LuTaO4 [P-4m2] by AM05 (remark: doubtful) -> CBM effective mass 0.69 mₑ
HgBr [I4/mmm], +1.6% uniaxial strain along [100] by rev-vdW-DF2 -> CBM effective mass 0.32 mₑ
Cs2AgInCl6 [Fm-3m], on the lattice of Cs2AgInBr6 by PBE+D3(BJ) -> CBM effective mass 0.28 mₑ
Sc2GaN3 [P-3m1] by PBE -> CBM effective mass 0.39 mₑ
alpha-Ga4GeO8 [C2/m], +4.5% shear strain between [010] and [001] by LDA -> CBM effective mass 0.26 mₑ
YScAl2O6 [I-42m] by PBE -> CBM effective mass 1.11 mₑ
AlB5N6 [P-62m] by LDA -> CBM effective mass 0.95 mₑ
ordered Sn0.5Si0.5O2 [F-43m] by PBE -> CBM effective mass 0.47 mₑ
GeSi2O6 [C222], +1% biaxial strain in the (100) plane by PBEsol -> CBM effective mass 0.54 mₑ
alpha-AlPO4 by LAK -> CBM effective mass 0.50 mₑ
Cs4RhAgC4 [P-3m1] by PBE -> CBM effective mass 0.52 mₑ
AlPS2Te2 [C2] by PBE+D3(BJ) -> CBM effective mass 0.53 mₑ
PbCdS2 [R-3m], on the lattice of PbCdSe2 by LDA (remark: doubtful) -> CBM effective mass 0.23 mₑ
Cd3Zn3S5Se [Cm], +1% biaxial strain in the (001) plane by GLLB-SC -> CBM effective mass 0.17 mₑ
InAlSb2 [P3m1], on the lattice of GaAlSb2 by r2SCAN -> CBM effective mass 0.38 mₑ
PdAs2 [C2/c] by optB88-vdW -> CBM effective mass 0.20 mₑ
ordered Sr0.5Ca0.5O [P-6m2], +2% uniaxial strain along [1-100] by WC (remark: doubtful) -> CBM effective mass 0.77 mₑ
LaNbO4 [Cmmm] by r2SCAN -> CBM effective mass 0.82 mₑ
Ba2AlTaO6 [Fm-3m] by RPBE -> CBM effective mass 0.94 mₑ
Mg3SSe2 [Imm2] by PBEsol -> CBM effective mass 0.21 mₑ
TiVO4 [P21/m], -4.5% biaxial strain in the (100) plane by PBE (remark: doubtful: the cell's symmetry or starting geometry may have kept it from a lower structure) -> CBM effective mass 1.27 mₑ
ordered LuGa0.5Al0.5O3 [Cm] by PBE -> CBM effective mass 0.35 mₑ
Cu2GaAlSe4 [I-4] by GLLB-SC -> CBM effective mass 0.12 mₑ
Zr3N4 [I-43d] by PBEsol -> CBM effective mass 0.58 mₑ